With rev-vdW-DF2, we obtain for the Mo3Si(110) slab with one In atom substituted at the Mo site 0.6 Å below its Si-terminated surface (remark: this method missed its lab check on pure metals) a substitution energy (In taken from gaseous InH3 minus 3/2 H2, Mo returned to solid Mo) of -1.37 eV and a segregation energy (from the like site 4.1 Å deep, negative if this site is favored) of -2.13 eV.

Calculations on interstitial O in amorphous In-Ga-Zn oxide (In:Ga:Zn = 2:1:3) (at a site where it rests at charge 0 as a peroxide ion, with O bonded to Zn at 2.14 Å, In at 2.27 Å, In at 2.34 Å, and O bonded to Zn at 2.06 Å, Zn at 2.07 Å, Ga at 2.23 Å, Fermi level at the conduction band minimum, against ½O2) with DD-PBE0 (remark: a learned potential made the glass; not checked against measurements, and a related check on crystals missed; a single hole may be bound too weakly; one site in one model) yield a formation energy (charge -1) of 0.03 eV.